* TiNi4Al5(110) (space group P4/mmm, tetragonal), 8.1 Å thick layer: MEAM (force field) surface formation energy 1.58 J/m^2
* BaVSn2F8(010) (space group P-1, triclinic), 11.0 Å thick layer: DFT (PBEsol) surface formation energy 0.11 J/m^2
* NbCoNiAl (space group F-43m), (110) surface, 6.3 Å film: PET-OMat-S (machine-learned potential) surface formation energy 1.87 J/m^2
* Pd4AuIn(100) (space group C2/m, monoclinic), 12.6 Å thick layer: DFT-LDA (remark: doubtful: it includes the strain energy of another functional's geometry) surface formation energy 1.93 J/m^2